First-principles data

Q: What does HSE06@PBE give for monoclinic ordered Ge₀.₂₅Si₀.₇₅O₂ in P2/m?
A: The calculated VBM–CBM gap is 5.52 eV.

Task: estimate the DFT (PBE) result for rhombohedral ordered In₀.₅Ga₀.₅Sb in R-3m.
Answer: density of electronic states g(E) within roughly 0.2 eV on either side of the Fermi level 0.612 states/eV per atom, ⟨v_F⟩ 8.657 10⁵ m/s, Voigt–Reuss–Hill shear modulus 13.36 GPa, Hill Young's modulus E_H 36.87 GPa, C11 68.77 GPa and C12 35.19 GPa

Task: estimate the DFT (PBE) result for tetragonal LiMnAs in P4/nmm.
Answer: average volume per atom 17.1 Å³/atom

Q: What does DFT (PBE) give for orthorhombic MnNiSi?
A: The calculated VBM–CBM gap is 0.00 eV.